First-principles data

At the HSE06 level, a vacancy of Si in diamond cubic Si (Fd-3m) (charge +1, spin 1/2, about D2d symmetry, nucleus: Si with 4 Si at 2.34 to 2.39 Å, 2.35 Å from the atom with the most spin, mean of 8 alike) (remark: the ground state is unsure; may not be the lowest state of this charge; not fully relaxed; not the lowest state that a search found) shows a net spin within the atom's Voronoi cell of 0.021 electrons, a local s-channel spin population (PAW-sphere projection) of 0.001 electrons, a p-orbital spin population in the atom's PAW sphere of 0.006 electrons and a d-orbital spin population in the atom's PAW sphere of 0.001 electrons.